Simulation summary

Within SevenNet-l3i5 (machine-learned potential), Pb2HgSSe2 [Cmc21] is found to have a ΔH_f of -0.38 eV/atom.
Within DFT (PBEsol), LaMg5 [F-43m] is found to have a ΔH_f of -0.02 eV/atom.
Hf2BAs [No. 63] was studied in r2SCAN meta-GGA, where its ΔH_f equals -0.82 eV/atom.
A15 RuCr3 was studied in RPA@r2SCAN, where its ΔH_f equals 0.09 eV/atom.
C6H6Ga2F2O4 [No. 2] was studied in r2SCAN+D4, where its ΔH_f equals -0.85 eV/atom.
Within DFT (PBEsol), RuFe2Al3 [P4/mmm] is found to have a ΔH_f of -0.45 eV/atom.
Within HSE06 hybrid DFT, PbCs2F2Br4 [No. 139] is found to have a ΔH_f of -1.65 eV/atom.
Within r2SCAN meta-GGA, In2AgMnTe4 [No. 121] (remark: doubtful: it includes the strain energy of another functional's geometry) is found to have a ΔH_f of -0.36 eV/atom.
Within DFT-LDA, Ti5Sc3P8 [No. 166] (remark: doubtful: it includes the strain energy of another functional's geometry) is found to have a ΔH_f of -1.35 eV/atom.
Ga3B3As4Sb2 [No. 156] was studied in SCAN+rVV10, where its ΔH_f equals 0.04 eV/atom.
Within MS0, Zn4PdPt5 [No. 123] (remark: doubtful: it includes the strain energy of another functional's geometry) is found to have a ΔH_f of -0.45 eV/atom.
Co5V4Sb5 [No. 82] was studied in WC (remark: doubtful: it includes the strain energy of another functional's geometry), where its ΔH_f equals -0.18 eV/atom.
Within PET-OMAD-S (machine-learned potential), ordered Sn0.4Ge0.6S [No. 71] is found to have a ΔH_f of -0.34 eV/atom.
Within r2SCAN meta-GGA, GaRu2V [No. 131] is found to have a ΔH_f of -0.49 eV/atom.
Within MACE-MPA-0 (machine-learned potential), Mo2Hf2C3 [R3m] is found to have a ΔH_f of -0.45 eV/atom.
Within r2SCAN+rVV10, PtSn2VS8 [No. 164] is found to have a ΔH_f of -0.65 eV/atom.
Within r2SCAN meta-GGA, AgTi4Hf2Sb [No. 6] is found to have a ΔH_f of -0.17 eV/atom.
Ca2NiAu3Ga4 [P-4m2] was studied in DFT-LDA (remark: doubtful: it includes the strain energy of another functional's geometry), where its ΔH_f equals -0.56 eV/atom.
Within r2SCAN meta-GGA, Al2TaTi3C2 [No. 164] is found to have a ΔH_f of -0.78 eV/atom.
Ba3Ga3Si2SbO14 [P321] was studied in LAK (remark: doubtful: it includes the strain energy of another functional's geometry), where its ΔH_f equals -2.79 eV/atom.
CrBiCl6 [No. 5] was studied in DFT-LDA (remark: doubtful: it includes the strain energy of another functional's geometry), where its ΔH_f equals -1.38 eV/atom.
Within MACE-MPA-0 (machine-learned potential), Ba3TaTi2O9 [P-3m1] is found to have a ΔH_f of -3.20 eV/atom.
Bi3Ag4Cd4Sb [No. 107] was studied in PET-OMAD-S (machine-learned potential), where its ΔH_f equals 0.03 eV/atom.
Within DFT (PBEsol), CoLu3O [No. 167] is found to have a ΔH_f of -1.27 eV/atom.
CoLaGe [No. 109] was studied in r2SCAN+rVV10, where its ΔH_f equals -0.50 eV/atom.
ScGa2Al2 [I4/mmm] was studied in DFT (PBEsol), where its ΔH_f equals -0.26 eV/atom.
GaNi8Gd2Ge [No. 71] was studied in r2SCAN meta-GGA, where its ΔH_f equals -0.45 eV/atom.
Mg3Sb2O8 [Cmce] was studied in DFT (PBEsol), where its ΔH_f equals -2.03 eV/atom.
Within DFT-LDA, PdAg6 [No. 148] (remark: doubtful: it includes the strain energy of another functional's geometry) is found to have a ΔH_f of 0.00 eV/atom.
Within DFT-LDA, Cd2SiGeP3Bi [No. 1] is found to have a ΔH_f of -0.01 eV/atom.
Within BEEF-vdW, NiTi7 [No. 229] is found to have a ΔH_f of 0.02 eV/atom.
GaIn5P2As4 [No. 99] was studied in WC (remark: doubtful: it includes the strain energy of another functional's geometry), where its ΔH_f equals -0.04 eV/atom.